Simulation summary

* zinc-blende GaAs (F-43m), neutral As vacancy, 32-atom cell, As-rich: PET-OMat-S+D3(BJ) (machine-learned potential) defect formation energy 3.06 eV